Calculated properties

When the P42/nmc tetragonal modification of HfO<sub>2</sub> (clamped to the polar phase's (011) plane at -3% biaxial strain, in its own lowest orientation) is calculated with r2SCAN+rVV10 (remark: the tetragonal cell is distorted, and is tetragonal only on average), the mean Bader net atomic charge on hafnium is 2.72 e and the mean Bader net atomic charge on oxygen is -1.36 e.